{"compound": "I-42d AgAlTe2(101) deposited on I-42d ZnSnSb2(101), lattice match 2", "method": "r2SCAN+rVV10", "work of separation per unit interface area [J/m^2]": 0.71, "distance between the closest film and substrate atoms [Å]": 2.56, "interface dipole barrier [eV]": 0.53}
{"compound": "crystalline CrNb gate electrode on a-Al2O3, interfacial oxygen 7 nm⁻²", "method": "DFT (r2SCAN)", "remark": "a learned potential made the glass; this method failed its lab check", "WF_eff [eV]": 4.323}
{"compound": "Pnma PbBr2(101) contacted by Pnma TiB(001)", "method": "r2SCAN+rVV10 with HSE06 band edges", "remark": "this method failed a lab check: a barrier's change between two metals on one substrate", "Schottky barrier Φp [eV]": 3.01}
{"compound": "CuAu(101) on Li3PO4(110) (lithiophosphate structure)", "method": "r2SCAN+rVV10 with HSE06 band edges", "Schottky barrier Φn [eV]": 4.91}
{"compound": "TiAl(101) in contact with Sr2TiO4(001)", "method": "r2SCAN+rVV10", "equilibrium interfacial distance d0 [Å]": 2.36}
{"compound": "Ru in contact with GaSb(110)", "method": "r2SCAN with HSE06 band edges", "remark": "this method failed a lab check: a barrier's change between two contacts on one III–V crystal; this method failed a lab check: a barrier's change between two nitrides or other such compounds on Si or Ge", "Schottky barrier Φn [eV]": 0.27, "Schottky barrier Φp [eV]": 0.26}
{"compound": "R-3m RbLaO2(0001) contacted by Fm-3m NdSb(100)", "method": "r2SCAN+rVV10 with HSE06 band edges", "remark": "this method failed a lab check: a barrier's change between two metals on one substrate; 4f levels left out", "Schottky barrier Φn [eV]": 4.03, "Schottky barrier Φp [eV]": 0.71}
{"compound": "ScCo in contact with Ge(110)", "method": "DFT (r2SCAN)", "specific interface energy γi [J/m^2]": -0.43}